Formula	Symmetry	Theory	Remark	Formation energy [eV per atom]	expt.
hafnium platinum sulfide HfPtS₄	No. 109	r2SCAN	-	-0.84	-
CoPd₄Al₅ intermetallic	No. 123	PBEsol	-	-0.82	-
ScBr₂I	No. 194	PET-OMat-S (machine-learned potential)	-	-1.27	-
Ni6Ga2In	C2/m	PBEsol	-	-0.18	-
LaReIn₅ intermetallic	No. 123	MACE-MPA-0 (machine-learned potential)	-	-0.10	-
Ta₂W₃Co₄ intermetallic	No. 164	PET-OMat-S (machine-learned potential)	-	0.12	-
InB4P3As2	R3m	rev-vdW-DF2	-	-0.04	-
yttrium nickel tin germanide Y₂Ni₃SnGe₄	No. 115	vdW-DF-cx	doubtful: it includes the strain energy of another functional's geometry	-0.55	-
magnesium cadmium mercury selenide Mg₄CdHgSe₆	No. 1	PBEsol	-	-0.93	-
La₃LuIn₄ intermetallic	No. 123	PET-OMat-S (machine-learned potential)	-	-0.50	-
C₂H₆Ca	No. 14	r2SCAN+D3(BJ)	-	-0.27	-
Ba₂CdSe₂F₂	No. 115	SevenNet-0+D3(BJ) (machine-learned potential)	-	-2.47	-
AgCu₇ intermetallic	No. 187	revTPSS	doubtful: it includes the strain energy of another functional's geometry	0.33	-
Bi₉Se₄S₂	No. 2	r2SCAN	-	-0.20	-
Ag2InBi3	Amm2	r2SCAN	-	0.15	-
copper selenide Cu₂Se₃	No. 166	HSE06+D3(BJ)	-	0.03	-
HfMoCN	P3m1	PET-OMat-S (machine-learned potential)	-	-0.46	-
barium thallium phosphide Ba₂TlP₂	No. 36	r2SCAN	-	-0.90	-
Ni₂AuCuIn₈ intermetallic	No. 89	HSE06	-	-0.15	-
hafnium osmium palladium phosphide Hf₂OsPdP₂	No. 115	r2SCAN	-	-0.77	-
ThCr2Ge2	I4/mmm	PBEsol	-	-0.36	-
zirconium iron nickel arsenide Zr₄FeNiAs₂	No. 6	PBEsol	-	-0.83	-
potassium nickel bromide K₂NiBr₄	No. 139	r2SCAN	-	-1.48	-
AuScTe2	I-42d	SevenNet-l3i5 (machine-learned potential)	-	-0.60	-
Mo2NiCuAl4	Amm2	LDA	doubtful: it includes the strain energy of another functional's geometry	-0.25	-
ThOF2	Pmmn	SevenNet-l3i5 (machine-learned potential)	-	-3.93	ThOF2 (phase not stated): formation enthalpy -1669 kJ/mol (298 K)
lanthanum indium sulfide LaInS₂	No. 166	PBEsol	-	-1.41	-
Rb₃KIn₄As₄H₄	No. 160	HSE06	-	-0.39	-
Au₅Cd intermetallic	No. 189	PBEsol	-	-0.10	-
CuCr5Se8	F-43m	r2SCAN	-	-0.75	-
Ag₂CdGeS₂Se₂	No. 42	SevenNet-0 (machine-learned potential)	-	-0.33	-
Cs₂MgCdAg₂S₄	No. 21	SevenNet-0+D3(BJ) (machine-learned potential)	-	-0.92	-